Simulation summary

[r2SCAN meta-GGA] Ca₃Ir₂B (C2/c): shortest distance between two atoms = 1.953 Å
[HSE06 hybrid DFT] monoclinic Y₂O₃ (C2/m): shortest distance between two atoms = 2.184 Å
[GGA-PBEsol] Ta₃TiC₃Si (Cm): shortest distance between two atoms = 2.094 Å
[HSE06 hybrid DFT] Ca3N2 (C2/m): shortest distance between two atoms = 2.320 Å
[GGA-PBEsol] Ag4Al3 (C2/m): shortest distance between two atoms = 2.722 Å
[r2SCAN meta-GGA] Nb₂Ti₃C₅ (C2/m): shortest distance between two atoms = 2.133 Å
[r2SCAN meta-GGA] Ba₃Zn₄Ge₂ (C2/m): shortest distance between two atoms = 2.540 Å
[r2SCAN meta-GGA] Co2SnGe (P21/c): shortest distance between two atoms = 2.321 Å
[r2SCAN meta-GGA] Al₂PN (Cm): shortest distance between two atoms = 1.885 Å
[GGA-PBEsol] La₂IrPd (P2₁/m): shortest distance between two atoms = 2.928 Å
[r2SCAN meta-GGA] Ca₃Ir₂Ge₄ (C2/m): shortest distance between two atoms = 2.432 Å
[HSE06 hybrid DFT] K₂Li₂HfSe₄ (C2/m): shortest distance between two atoms = 2.465 Å
[HSE06 hybrid DFT] BaCF (C2/m): shortest distance between two atoms = 1.250 Å
[GGA-PBEsol] Pb4SSeTe2 (Cm): shortest distance between two atoms = 2.975 Å
[HSE06 hybrid DFT] MgSbSe₂Br (C2/m): shortest distance between two atoms = 2.586 Å
[HSE06 hybrid DFT] K₂PdF₄ (C2/m): shortest distance between two atoms = 1.972 Å